DFT results

Within HSE06, Sr4SeTeS2 [Cmmm] is found to have an average distance between S and its 6 nearest neighbours of 3.139 Å.
Within PBEsol, Gd4O4SSe [C2/m] is found to have an average distance between S and its 6 nearest neighbours of 2.918 Å and an average distance between Se and its 6 nearest neighbours of 2.934 Å.